With HSE06 ΔSCF on r²SCAN geometries, we obtain for an O atom (neighbours Ga at 1.90 Å (which has 3 O), In at 2.12 Å (5 O), In at 2.12 Å (5 O); 3.16 Å from the defect) at an O vacancy holding one H (charge -1; as H on metal; the missing O was bonded to 2 In and 1 Ga; nearest metals In at 1.9 Å, In at 2.5 Å, Ga at 3.1 Å, Ga at 3.7 Å and Ga at 3.8 Å) in a-InGaZnO4 (remark: not checked against measurements; a learned potential made the glass; it may ionize in a larger cell; metals trap two of the electrons, and in HSE06 such forms are almost never as stable as charge +1; without the cell's charged background, about 0.2 eV higher per unit of positive charge) an O 1s core-level binding energy shift relative to the O average in the defect-free film of -0.90 eV.